Computed values

Compound & Symmetry & System & Functional & Remark & Result \\
\hline
monoclinic La2O2(CO3) & #15 & holes & r2SCAN + spin-orbit coupling & - & S (600 K, doping 1e+18 cm⁻³) 728 μV/K; S (600 K, doping 1e+19 cm⁻³) 530 μV/K; S (600 K, doping 1e+20 cm⁻³) 332 μV/K; S (600 K, doping 1e+21 cm⁻³) 137 μV/K \\
orthorhombic ordered Mg0.5Hg0.5Te & #31 & - & r2SCAN + spin-orbit coupling & The undoped crystal's own electrons and holes change the coefficient by 10 μV/K or more up to 10¹⁸ per cm³ at 900 K, and the second set's often at heavier doping and lower temperature too. Those values hang on the gap, and on giving electrons and holes the same relaxation time. r2SCAN usually makes a gap too narrow. HSE06 gives these bands a gap of 1.14 eV & intrinsic S at 600 K -450 μV/K; intrinsic S at 900 K -294 μV/K \\